{"formula": "distrontium germanide", "sg": "Pnma", "case": "(010) surface plane, 7.7 Å thick film", "xc": "PBEsol", "work function [eV]": 2.85}
{"formula": "germanium monosulfide", "case": "As_S in a sheet, 1/16 substitution", "xc": "PBEsol", "work function [eV]": 4.75}
{"formula": "rock-salt TiN", "sg": "Fm-3m", "case": "(001) surface, 10.6 Å film", "xc": "revPBE", "work function [eV]": 2.72, "experiment": "TiN (Fm-3m): work function 3.74 eV"}
{"formula": "TiPtSi₂", "sg": "Pmc2₁", "case": "(010) surface plane, 18.7 Å thick film", "xc": "LDA", "work function [eV]": 5.01}
{"formula": "MgScPtSi", "sg": "P6₃mc", "case": "(101̄0) surface plane, 3.7 Å thick film", "xc": "LDA", "work function [eV]": 2.22}
{"formula": "B20 ruthenium monosilicide", "case": "(001) surface plane, 7.1 Å thick film", "xc": "HSE06", "work function [eV]": 4.73}
{"formula": "ordered Zr₀.₅Ti₀.₅Si₂", "sg": "Amm2", "case": "(010) surface plane, 5.4 Å thick film", "xc": "LDA", "work function [eV]": 4.61}
{"formula": "platinum diantimonide", "sg": "P3̄m1", "case": "(101̄0) surface plane, 10.4 Å thick film", "xc": "optB88-vdW", "work function [eV]": 4.63}
{"formula": "orthorhombic nickel germanide", "sg": "Pnma", "case": "(001) surface plane, 5.8 Å thick film", "xc": "PBE", "work function [eV]": 4.36}
{"formula": "Nb", "sg": "Im-3m", "case": "(001) surface, 19.6 Å film", "xc": "MS2", "work function [eV]": 3.69, "experiment": "work function 4.02 eV (bcc, single crystal, (001) face)"}
{"formula": "yttrium diboride", "case": "(112̄0)-oriented slab, thickness: approx. 12 Å", "xc": "r2SCAN", "work function [eV]": 2.95}
{"formula": "NbWCN", "sg": "P3m1", "case": "(11-20) surface, 4.4 Å film", "xc": "r²SCAN+SOC", "work function [eV]": 4.18}
{"formula": "GeSiP2", "case": "Se substituting for P (site 5 of 6) in a sheet, 8.33% Se", "xc": "PBE+D3", "remark": "doubtful", "work function [eV]": 4.15}
{"formula": "Ni₃Al₄", "sg": "C2/m", "case": "(001) surface plane, 13.7 Å thick film", "xc": "PBE", "work function [eV]": 4.40}
{"formula": "Ti₃CoPd₂Ge₃", "sg": "Amm2", "case": "(010) surface plane, 17.2 Å thick film", "xc": "WC", "work function [eV]": 3.71}
{"formula": "HfZrTiN₃", "sg": "Imm2", "case": "(010) surface plane, 8.9 Å thick film", "xc": "PBE", "work function [eV]": 2.04}
{"formula": "ordered Hf₀.₅Zr₀.₅", "sg": "P6̄m2", "case": "(112̄0) surface plane, 4.8 Å thick film", "xc": "WC", "work function [eV]": 3.38}
{"formula": "SnCuO₂", "sg": "P4mm", "case": "two-dimensional structure, 2-layer slab", "xc": "PBE+D3(BJ)", "remark": "doubtful", "work function [eV]": 5.17}
{"formula": "Sr", "case": "(311) film, about 8 Å thick, with Pb for the outermost Sr", "xc": "PBEsol", "work function [eV]": 2.76}
{"formula": "PtNiSi2", "sg": "Pmc21", "case": "(010) surface, 11.6 Å film", "xc": "PBE", "work function [eV]": 4.81}
{"formula": "W4Mo", "sg": "C2/m", "case": "(110) surface, 12.7 Å film", "xc": "r2SCAN", "work function [eV]": 4.44}
{"formula": "cesium hexachlorotungstate(IV)", "case": "(110)-oriented slab, approx. thickness 7 Å, Br instead of the outermost Cl", "xc": "PBEsol", "work function [eV]": 4.31}
{"formula": "hafnium disulfide", "case": "neutral V_S in a sheet, 36 atoms per supercell", "xc": "PBE", "work function [eV]": 4.89}
{"formula": "PbSnSb₂", "sg": "P6̄m2", "case": "(112̄0) surface plane, 5.1 Å thick film", "xc": "PBE", "work function [eV]": 4.28}